Simulation summary

| Compound | Space group | Method | Calculated band gap [eV] |
|---|---|---|---|
| NaTlCl2 | P6_3/mmc | HSE06 hybrid DFT | 3.80 |
| MgSiO2(OH)2 | Pm | DD-r2SCANH | 9.17 |
| InSnBr3 | R3c | HSE06 hybrid DFT | 3.24 |
| NaAlCrF6 | Pc | r2SCAN+U | 1.96 |
| Na3MgNbO5 | P2/c | HSE06 hybrid DFT | 4.51 |
| LiFe6Ge4 | R-3m | r2SCAN meta-GGA | 0.00 |
| MgNi4Cu | F-43m | DFT (PBEsol) | 0.00 |
| AcOCl | P4/nmm | HSE06 hybrid DFT | 5.79 |